| Formula | Method | Energy per atom referenced to the R3m structure [meV atom⁻¹] |
|---|---|---|
| 6H-SiC | DFT-PBEsol | -0.81 |